DFT results

Crystal; Space group; Case; Theory; Remark; Electronic DOS in a window of about ±0.4 eV centered on the Fermi energy [states/eV per atom]
bcc Ta; -; substitutional Cr (Cr_Ta), on 1 of 32 sublattice sites; PBEsol; -; 1.251
Ti2Ru; I4/mmm, tetragonal; -; LDA; -; 1.035
La2SbTe3; P4/nmm, tetragonal; neutral Sb-on-Te antisite (Sb_Te) (site 2 of 3), 24-atom simulation cell; r²SCAN; -; 0.306
Ag4SnBi; F-43m, cubic; -; HLE17; -; 0.348
rock-salt InSe; Fm-3m; W substituting for In, 1 in 16; r²SCAN; -; 0.368
ordered Pd2NiSi3.5Ge0.5; Cm, monoclinic; -; r²SCAN; -; 0.304
ThSi2-type YSi2; I41/amd; Ta substituting for Y, 5.56% Ta; HSE06; -; 0.367
CaLaIr; Pnma, orthorhombic; -; HSEsol; -; 0.420
β-TiCu4 (100) surface; -; 6.7 Å thick; LDA; -; 0.687
Hf2MoPtSi2; Pmn21, orthorhombic; Zr atom occupying a Hf lattice site (Zr_Hf) (9-fold site), on 1 of 8 sublattice sites; HSE06; -; 0.373
SnGe2; Cm, monoclinic; Si atom occupying a Sn lattice site (Si_Sn) (next to 1 Ge and 3 Sn), on 1 of 12 sublattice sites; HSE06; doubtful: the average over energy may be far from the value at the Fermi level itself, and can even change the other way; 0.034
Cu6InO8; Fm-3m, cubic; Cd atom occupying an In lattice site (Cd_In), on 1 of 4 sublattice sites; LDA; -; 0.449